{"compound": "Sc6OsO12", "space_group": "R-3", "method": "DFT-r2SCAN", "calculated E_g^dir [eV]": 0.28, "calculated energy gap including spin-orbit interaction [eV]": 0.28}
{"compound": "Pt3HgO6", "space_group": "Cmmm", "method": "DFT-HSE06", "calculated E_g^dir [eV]": 1.14}